arsenic in GaN by HSE06 momentum matrix elements and transition energies => radiative capture coefficient for electrons 5.45 10⁻¹³ cm³/s